RuWO₄ (space group P2₁2₁2) / r2SCAN+U / total magnetic moment per atom: 0.00 μB/atom
ZnGa₂SiSb₄ (space group I4̄2m) / r2SCAN+rVV10 / total magnetic moment per atom: 0.00 μB/atom